Computed values

At the MACE-MPA-0 (machine-learned potential) level, MgZn5O6 (P31m) (remark: without LO-TO splitting) shows a highest phonon wavenumber at q = 0 (without LO–TO splitting) of 506 cm-1. According to PET-OMAD-S (machine-learned potential), ordered Sc0.8Al0.2N (C2/m) (remark: without LO-TO splitting) has a highest phonon wavenumber at q = 0 (without LO–TO splitting) of 663 cm-1. According to DFT (LDA), HfZrNi2Sn2 (R3m) (remark: without LO-TO splitting) has a highest phonon wavenumber at q = 0 (without LO–TO splitting) of 240 cm-1. At the DFT-PBEsol level, Cu4Al3 (R-3m) (remark: without LO-TO splitting) shows a highest phonon wavenumber at q = 0 (without LO–TO splitting) of 307 cm-1. According to PET-MAD-S 1.6+D3(BJ) (machine-learned potential), SnPtS2Se2 (C2/m) (remark: without LO-TO splitting) has a highest phonon wavenumber at q = 0 (without LO–TO splitting) of 322 cm-1. At the DFT-PBEsol level, CoNiGeSi (P21/m) (remark: without LO-TO splitting) shows a highest phonon wavenumber at q = 0 (without LO–TO splitting) of 412 cm-1. At the DFT-PBEsol level, PdCdO3 (Cc) (remark: without LO-TO splitting) shows a highest phonon wavenumber at q = 0 (without LO–TO splitting) of 684 cm-1. At the MACE-MPA-0 (machine-learned potential) level, CdInAlO4 (R3m) (remark: without LO-TO splitting) shows a highest phonon wavenumber at q = 0 (without LO–TO splitting) of 635 cm-1. At the PET-MAD-S 1.6 (machine-learned potential) level, ordered PtGe0.5Si0.5 (Pmc21) (remark: without LO-TO splitting) shows a highest phonon wavenumber at q = 0 (without LO–TO splitting) of 360 cm-1. At the DFT-PBEsol level, HfTa2C3 (I4/mmm) (remark: without LO-TO splitting) shows a highest phonon wavenumber at q = 0 (without LO–TO splitting) of 658 cm-1. According to SevenNet-0 (machine-learned potential), ordered CuCl0.5Br0.5 (Pmc21) (remark: without LO-TO splitting) has a highest phonon wavenumber at q = 0 (without LO–TO splitting) of 239 cm-1. At the DFT-PBEsol level, CrMo3C2N2 (P-3m1) (remark: doubtful; without LO-TO splitting) shows a highest phonon wavenumber at q = 0 (without LO–TO splitting) of 719 cm-1. At the DFT-PBEsol level, FeNiSe2 (P-3m1) (remark: without LO-TO splitting) shows a highest phonon wavenumber at q = 0 (without LO–TO splitting) of 232 cm-1. According to DFT-PBEsol, GaVC2 (R3m) (remark: without LO-TO splitting) has a highest phonon wavenumber at q = 0 (without LO–TO splitting) of 802 cm-1.